DFT results

compound	space group	case	theory	remark	result
Rb2Ir3NbO12	C2	-	r2SCAN meta-GGA	-	heat of formation -1.41 eV per atom
Cs6Cd2O5	Cm	-	r2SCAN+rVV10 shifted to the HSE06 gap	-	long-wavelength refractive index 1.90; high-frequency dielectric constant 3.60; refractive index n (λ = 589 nm) 1.98; static electronic birefringence 0.101; double refraction for 589 nm light 0.149; V_d 12
IrGe4	Ccce	-	r2SCAN meta-GGA	-	DOS at E_F 0.22 per eV per atom
BaPbIn2I6	R3	-	r2SCAN+rVV10	-	electric field gradient V_zz at Ba 3.50 ×10²¹ V/m²; η_Q(Ba) 0.00; magnitude of the Ba quadrupole coupling constant 20.0 MHz; highest-frequency Ba NQR line 10.0 MHz; electric field gradient V_zz at Pb 0.79 ×10²¹ V/m²; η_Q(Pb) 0.00
CsMoCl6	No. 160	-	r2SCAN+U+rVV10	-	atomic volume 31.7 Å³ per atom
TiRuPt	Cm	99Ru Mössbauer spectrum	r2SCAN meta-GGA	-	average isomer shift relative to Ru metal -0.10 mm/s
CaPd2Al4	No. 136	-	r2SCAN meta-GGA	-	G 25.3 GPa; Young's modulus 70.1 GPa; Poisson's ratio σ 0.38; density 4.86 g cm⁻³; bulk modulus (K) 98.9 GPa; universal elastic anisotropy index 1.6
Co2Sn3Te3	R-3	-	r2SCAN meta-GGA	-	heat of formation -0.21 eV per atom
HfNiIrGa	No. 216	-	r2SCAN meta-GGA	-	Ni-projected spin moment magnitude from a calculation with spin-orbit coupling 0.63 Bohr magnetons
Eu2GeO4(CO3)	No. 2	-	r2SCAN meta-GGA	-	electron density-of-states effective mass 13 mₑ; N_c at 300 K 1.2e+21 cm⁻³; E(next same-spin CB) − E(lowest CB) 0.00 eV; energy offset to the CBM of the other spin channel 3.94 eV; m_h* 6.8 mₑ; hole DOS mass m_dh 5.5 mₑ
Rb3BaMg2H9	No. 164	-	r2SCAN meta-GGA	-	effective mass of electrons 0.62 mₑ
Na4LiFeF8	No. 65	-	r2SCAN+U	-	shortest Li–F bond length 1.91 Å; shortest Fe–F bond length 1.94 Å; shortest Na–F bond length 2.25 Å
Ba2PrRuO6	C2/m	-	HSE06 hybrid DFT	4f levels left out	calculated smallest valence-to-conduction band separation at the same k-point 2.46 eV
Y3AgGa	No. 63	-	r2SCAN meta-GGA	metallic, and in good metals electrons carry most of the heat	B/G 1.93; longitudinal wave speed c_L 4.24 km/s; v_t 2.35 km/s; mean acoustic wave velocity 2.62 km/s; θ_D 264 K; κ_ph,min 0.57 W/(m K)
Mn2Sc2O7	Fd-3m	-	r2SCAN+U	-	Mn 3d orbital occupancy per atom 4.7; occupied Mn 3d band center relative to the valence band maximum -3.76 eV; Sc 3d orbital occupancy per atom 1.1; occupied Sc 3d band center relative to the valence band maximum -2.99 eV; O 2p orbital occupancy per atom 5.0; occupied O 2p band center relative to the valence band maximum -2.71 eV
K2FePt2O6	No. 12	-	HSE06 hybrid DFT	-	magnitude of the largest Fe magnetic moment within atomic spheres 3.50 Bohr magnetons
Sc12Cu6Ag	No. 204	-	r2SCAN meta-GGA	-	atomic volume 19.7 Å³ per atom
ordered CuGaTe0.5Se1.5	No. 5	-	r2SCAN meta-GGA	-	⟨q_Bader⟩(Cu) 0.37 e; ⟨q_Bader⟩(Ga) 0.96 e; ⟨q_Bader⟩(Te) -0.44 e; ⟨q_Bader⟩(Se) -0.74 e
HfCuGa	No. 187	-	r2SCAN meta-GGA	-	interband part of Im ε(ω) at a photon energy of 3 eV 11; interband part of Im ε(ω) at a photon energy of 5 eV 13
K2PuAl2Sb4	No. 12	-	r2SCAN+rVV10	-	VB1–VB2 splitting in the spin channel of the VBM 0.06 eV
CuFeAlO4	P4122	-	HSE06 hybrid DFT	-	calculated band gap 2.36 eV
SrScPt2Al	No. 119	-	r2SCAN meta-GGA	-	shortest Pt–Al bond length 2.64 Å; shortest Sc–Pt bond length 2.64 Å; shortest Sr–Pt bond length 3.32 Å
EuY2Se4	No. 62	-	r2SCAN+rVV10	-	net magnetic moment μ 0.00 μ_B/atom
La6Pd6P17	No. 217	-	r2SCAN meta-GGA	-	DOS at E_F 0.22 per eV per atom